DFT-PBE predicts that a Sb-for-Te substitution (next to 2 Y) in monoclinic Ba₂YInTe₅ (P2₁) (1 out of 20) has a calculated occupied-unoccupied gap of 0.119 eV.
LDA (VWN) gives rhombohedral PbSnSeTe (R3m) a calculated occupied-unoccupied gap of 0.138 eV.
DFT-PBEsol gives hexagonal CdZn₂O₃ (P6₃mc) a calculated occupied-unoccupied gap of 0.048 eV.
HSEsol predicts that a Ni-for-Co substitution in cubic cobalt triantimonide (Im3̄) (Ni doping level: 25%) has a calculated occupied-unoccupied gap of 0.000 eV.
DFT-PBEsol predicts that orthorhombic Sc₄AlN₅ (Immm) has a calculated occupied-unoccupied gap of 0.114 eV.
HSEsol predicts that I substituting for S (next to 1 Pt and 2 Zr) in a sheet of ZrPtS2Se2 (12.5% I) has a calculated occupied-unoccupied gap of 0.841 eV, a cell spin magnetic moment of 1 μB and a highest spin magnetic moment among all atomic sites of 0.260 μB.
DFT-PBEsol predicts that a Bi-for-Te substitution (site 2 of 3) in trigonal Cd₅HgS₃Te₃ (P3m1) (1 out of 9) (remark: doubtful: the moment doesn't fit the electron count, so bands are partly filled on this k-mesh) has a calculated occupied-unoccupied gap of 0.000 eV.
DFT-HSE06 gives a Ti-for-In substitution in orthorhombic indium(III) antimonide (Cmc2₁) (doped with 12.5% titanium and biaxially strained by +3.6% in the (112̄0) plane) (remark: doubtful: the step to a band edge, which was taken from another method's bands, may not hold here) a calculated occupied-unoccupied gap of 0.000 eV.
r2SCAN0 gives a B-for-Si substitution in orthorhombic SnGe₃Si₂N₈ (Imm2) (1 out of 4) a calculated occupied-unoccupied gap of 0.000 eV, a cell spin magnetic moment of 1 μB and a highest spin magnetic moment among all atomic sites of 0.423 μB.
WC predicts that a Ta-for-Sn substitution in trigonal SnSSe (P3̄m1) (Ta doping level: 25%) has a calculated occupied-unoccupied gap of 0.000 eV.
DFT-PBEsol predicts that a Sn-for-Ga substitution (site 2 of 3) in monoclinic In₂Ga₃PAs₄ (Cm) (1 out of 9) has a calculated occupied-unoccupied gap of 0.000 eV.
rev-vdW-DF2 gives neutral S on the Mo site (next to 6 Te) in trigonal Mo₂STe₃ (P3m1) (24 atoms/cell) a calculated occupied-unoccupied gap of 0.000 eV.